First-principles data

hexagonal HfCdRb$_{2}$Se$_{4}$ in P-6m2 was studied in PBE, where its formation energy equals -0.80 eV/atom.
orthorhombic SnTiCaSrO$_{6}$ in Pmm2 was studied in MACE-MPA-0 (machine-learned potential) (remark: without LO-TO splitting), where its highest zone-center phonon equals 760 cm-1.
rhombohedral ordered K$_{0.5}$Li$_{0.5}$Ta$_{0.75}$Nb$_{0.25}$O$_{3}$ in R3 was studied in PBEsol, where its electron effective mass equals 1.08 m_e.
trigonal Al$_{2}$LuYO$_{6}$ in P-3m1 (biaxially strained by -2% in the (10-10) plane) was studied in r2SCAN, where its volume equals 11.3 Å³/atom.
hexagonal ordered W$_{0.5}$Mo$_{0.5}$S$_{2}$ in P-6m2 ([11-20] axis strained uniaxially by +2.4%) was studied in GFN1-xTB (tight binding), where its energy relative to the unstrained cell equals 4.827 meV/atom and its uniaxial stress, positive in tension equals 3.627 GPa.
cubic perovskite TiPbO$_{3}$ (optimized from Pm-3m input geometry) was studied in PBE, where its calculated band gap equals 1.64 eV.
hexagonal PtS$_{2}$ in P6$_{3}$mc (fixed SnS$_{2}$ cell) was studied in PBE+D3(BJ) (remark: doubtful), where its mean electronic relative permittivity equals 11.53.
Within PBE+U, rhombohedral ordered Cd$_{0.5}$Zn$_{0.5}$Se in R3m is found to have a volume of 26.7 Å³/atom.
tetragonal ordered SrZr$_{0.5}$Ti$_{0.5}$O$_{3}$ in I4/m was studied in PBEsol, where its static dielectric constant equals 73.8.
Within LDA, Cu2SSe in P4mm is found to have a calculated band gap of 0.00 eV.
Within SevenNet-0 (machine-learned potential), tetragonal ordered Sc$_{0.6}$In$_{0.2}$Ga$_{0.2}$N in I4mm ([001] axis strained uniaxially by -1%) is found to have an energy relative to the unstrained cell of 0.990 meV/atom and a uniaxial stress, positive in tension of -2.761 GPa.
Within rev-vdW-DF2, cubic HgRu$_{3}$C in Pm-3m (remark: doubtful) is found to have a volume of 13.6 Å³/atom.
orthorhombic WTi in Cmmm (+3% biaxial strain parallel to (010), zero out-of-plane strain) was studied in PBE, where its density of states within about 0.2 eV of the Fermi level equals 1.530 states/eV per atom, its mean Fermi velocity equals 3.696 10⁵ m/s, its energy relative to the unstrained cell equals 36.31 meV/atom and its mean in-plane stress, positive in tension equals 11.16 GPa.
tetragonal SnPb$_{3}$S$_{4}$ in P4/mmm (biaxially strained by +2.4% in the (110) plane) was studied in PBE0, where its calculated smallest direct gap equals 0.995 eV.
Within PBEsol, monoclinic ordered Mg$_{0.5}$Zn$_{0.5}$O in Pm is found to have a lowest optical phonon at the zone centre (negative if imaginary) of 81.76 cm⁻¹, a mean electronic relative permittivity of 3.875 and a long-wavelength refractive index (mean over directions) of 1.968.
PbTiO2S in Pmm2 (at 9 GPa) was studied in HSE06, where its calculated band gap equals 0.82 eV.